Computed values

- the reaction N2H4* → NH2NH* + H* on Mo(110) precovered with 2.7 CH2CHCH2 per nm², 1.12 nm² cell: RPBE//rev-vdW-DF2 activation barrier relative to the adsorbed reactant 0.59 eV, Ea,rev (from separately adsorbed products) 1.86 eV, ETS(covered) − ETS(clean), both relative to the gas phase 0.62 eV
- Co at the Σ9 (111)/(-1-15)[1-10] asymmetric tilt grain boundary in fcc Cu, one solute atom per 1.00 nm²: RPBE (remark: only its sign in r2SCAN was checked against measurements) Rice-Wang change in work of separation per solute atom, solute at its most stable site on either fracture surface (negative if embrittling) -0.03 eV